Q: What does GGA-PBE give for C2Na2Pd in P-3m1 (-2% (0001) biaxial strain) (remark: doubtful)?
A: The directionally averaged hole effective mass (harmonic mean) is 0.823 m0.

Q: What does DFT-LDA give for ZrO2 in Pca21 (-0.5% biaxial strain in the (001) plane)?
A: The directionally averaged hole effective mass (harmonic mean) is 1.957 m0.